formula	symmetry	case	functional	result
Na5InSe4	Pbca	temperature: 300	r²SCAN+rVV10	four-phonon scattering rate of heat-carrying phonons normalized to their total rate at 300 K (Boltzmann equation, r2SCAN functional) 9.2 %; Λ50 at 300 K (phonon BTE, r2SCAN) 35.5 nm
2H-copper scandium oxide	P63/mmc	-	DFT-r2SCAN	average sound velocity vm 3.55 km s⁻¹; maximum sound velocity over all directions 9.27 km s⁻¹; min. single-crystal sound speed (all directions) 2.12 km s⁻¹; polycrystalline specific acoustic impedance ρv_L 31.4 MRayl; amorphous limit of the lattice thermal conductivity at 300 K from the Cahill model 1.13 W m⁻¹ K⁻¹
Na2AuBi	Cmcm	temperature: 600, bands: hse06, carriers: electrons, doping: 19	strained cells' stresses (r²SCAN+rVV10)	longitudinal elastic modulus (AMSET input) 47 GPa
LiZn2GaO4	I-42m	-	DFT-r2SCAN	average volume per atom 11 Å³ per atom